a-SiZrO4/InGaSb2 by r²SCAN with hybrid band edges (remark: a learned potential made the glass; this method failed its lab check) → conduction-edge offset (SiZrO4 relative to InGaSb2) 3.239 eV, valence-edge offset (barrier for holes) 3.949 eV
Ag2F (01-11) [P-3m1] grown on CoSi (110) [P213] by r²SCAN+rVV10 → work of separation 1.78 J/m², shortest nearest-neighbour distance across the interface 1.73 Å, ΔΦ (Ag2F relative to CoSi) -0.33 eV
Ta2Ni on an AlN (0001) substrate by r²SCAN with HSE06 band edges (remark: this method failed its lab check) → Ec − EF at the interface 2.92 eV, EF − Ev at the interface 2.69 eV
ZnAl2O4 (100) [Fd-3m]/BaSnO3 (100) [Pm-3m] by r²SCAN+rVV10 with HSE06 band edges → valence band step from BaSnO3 to ZnAl2O4 -2.14 eV, conduction band step from BaSnO3 to ZnAl2O4 1.32 eV